Computed values

crystal	system	method	remark	log10 θ_mol,eq (fractional, non-reactive) at 250 °C
OH-terminated amorphous SiO2 (4.1 OH nm⁻²)	H2 adsorbed on a full inhibitor layer of 2,2,6,6-tetramethyl-3,5-heptanedione (enol) (bound by Hthd + OH* → C11H19O2* + H2O; 1.4 per nm²), 1.45 nm² periodic slab, gas held at 10 Pa	transition-state theory on optB88-vdW//r2SCAN+rVV10	r2SCAN+rVV10 missed its lab check on layers' densities and losses; one patch of a glass that a learned potential made; the reference surface relaxed to a lower form; the slab has a lower form	-8.3